Simulation summary

We ran r2SCAN meta-GGA on amorphous ternary Ga-Zn-O oxide, Ga:Zn = 5:1 by atom count (remark: a learned potential made the glass; not checked against measurements) and found that its mean electron effective mass is 0.281 m_e.

When amorphous ternary In-Ti-O oxide, In:Ti = 5:1 by atom count is calculated with r2SCAN meta-GGA (remark: a learned potential made the glass; not checked against measurements), the mean electron effective mass is 0.292 m_e, the electronic dielectric constant is 4.57 and the density is 6.37 g/cm³.

When 4:1:1 amorphous In-Ga-Sn oxide (In:Ga:Sn atomic ratio) is calculated with TASK (remark: a learned potential made the glass; not checked against measurements), the mean electron effective mass is 0.254 m_e.

When amorphous ternary In-W-O oxide, In:W = 14:1 by atom count is calculated with r2SCAN meta-GGA (remark: a learned potential made the glass; not checked against measurements), the mean electron effective mass is 0.228 m_e, the electronic dielectric constant is 4.60 and the density is 7.04 g/cm³.